Computed values

formula  system  theory  remark  ¹⁷O NMR quadrupolar coupling parameter C_Q [MHz]
a-InGaZnO₄ at a low density of 4.75 g/cm³  O atom (bonded to 1 In and 2 Ga; 3.19 Å from the defect) at interstitial H (charge -1; as H on metal; nearest metals Zn at 1.7 Å, In at 2.2 Å, In at 2.2 Å, Ga at 2.9 Å and In at 3.3 Å)  LAK on r2SCAN geometries  such values missed their lab check; a learned potential made the glass; usually not the lowest form at this charge; includes a lasting rearrangement of the glass  3.33